Computed values

Task: estimate the PET-OMat-S (machine-learned potential) result for tetragonal CrFe2Pd2 (I4/mmm) (at 3 GPa).
Answer: atomic volume 12.8 Å³ per atom

Q: What does MACE-MPA-0 (machine-learned potential) give for trigonal In5AlAs2Sb4 (P3m1)?
A: The atomic volume is 32.7 Å³ per atom.

Q: What does DFT (PBEsol) give for tetragonal Ti2FeIr2PdAl2 (P-4m2) (+1% biaxial strain in the (001) plane)?
A: The atomic volume is 13.8 Å³ per atom.

Task: estimate the hybrid DFT (HSE06) result for Ce2O2S (P-3m1).
Answer: atomic volume 19.0 Å³ per atom

Q: What does optPBE-vdW give for orthorhombic Zr2V2CN3 (Cmmm)?
A: The atomic volume is 11.0 Å³ per atom.

Q: What does DFT (PBEsol) give for tetragonal Ag4SnSb (P4/mmm) (+1.5% biaxial strain in the (110) plane)?
A: The atomic volume is 19.8 Å³ per atom.

Q: What does r2SCAN+SOC give for orthorhombic Cs2PtS2 (Immm)?
A: The atomic volume is 29.2 Å³ per atom.

Q: What does DFT (LDA) give for monoclinic WMoSiGe3 (Cm)?
A: The atomic volume is 14.2 Å³ per atom.

Task: estimate the DFT (r2SCAN) result for cubic LiTiRuBi (F-43m).
Answer: atomic volume 16.2 Å³ per atom

Task: estimate the PET-OMat-S (machine-learned potential) result for cubic Cd3HgS4 (P-43m).
Answer: atomic volume 26.3 Å³ per atom

Q: What does r2SCAN+D3(BJ)-ATM give for monoclinic RhCu2Sn (C2/m)?
A: The atomic volume is 14.1 Å³ per atom.

Q: What does DFT (r2SCAN) give for ZrTiGe (I4/mmm)?
A: The atomic volume is 18.1 Å³ per atom.